DFT results

## KRb3Sr4Bi3As in I4mm
rev-vdW-DF2 results
remark: doubtful: it includes the strain energy of another functional's geometry
formation energy from the elements: -0.73 eV atom⁻¹

## CsAuZnTeSe in C2/m
rev-vdW-DF2 results
calculated Eg: 1.61 eV

## GaAlN2 in I-42d
HSE results
mean atomic volume: 10.9 A^3/atom

## rock-salt LaO in Fm-3m, -1.5% biaxial strain in the (001) plane
LAK results
mean atomic volume: 17.4 A^3/atom

## Pb2SnS2Te in P-3m1
MACE-MPA-0 (machine-learned potential) results
polycrystalline shear modulus in the Voigt-Reuss-Hill approximation: 21.69 GPa
polycrystalline Young's modulus (Hill): 56.11 GPa
elastic tensor component C11: 74.83 GPa
elastic tensor component C12: 27.56 GPa
elastic tensor component C13: 36.64 GPa
elastic tensor component C33: 57.26 GPa

## Ge2SnS3Se3 in P3m1
rVV10 results
mean atomic volume: 23.2 A^3/atom

## Ti2MoC in C2/m, on the lattice of Ti2NbC
HISS results
remark: without LO-TO splitting
highest optical phonon frequency at Γ: 650 1/cm

## TiZr2S3Se3 in P3m1, on the lattice of HfZr2S3Se3
rVV10 results
softest optical mode frequency at q = 0 (negative if unstable): -77.37 1/cm

## YGe3 in Cmcm, +1.6% biaxial strain in the (010) plane
r²SCAN results
mean atomic volume: 21.1 A^3/atom

## Pb6S2TeSe3 in Cm
HSE results
calculated Eg: 0.86 eV

## Sc2HfO2 in Immm
HSE results
K0: 159 GPa

## GeAlSbSe in P3m1
PBEsol+D3 results
calculated smallest direct gap: 0.545 eV

## In3Al2P4Sb in Imm2
r²SCAN+D3(BJ) results
electron band mass: 0.15 m_e

## CaSnTe2 in P4/mmm
SOGGA11 results
elastic tensor component C44: 9.13 GPa
VRH Poisson's ratio: 0.290
polycrystalline longitudinal elastic wave velocity vl: 3.798 km/s
transverse sound velocity vt of the polycrystalline aggregate: 2.066 km/s
θD from the mean sound velocity: 217.0 K

## Ba2HfTiRh2Sb4 in C222
r²SCAN results
mean atomic volume: 26.8 A^3/atom

## BaVNiSb2 in I-4m2
r²SCAN results
magnetization M: 0.28 μB/atom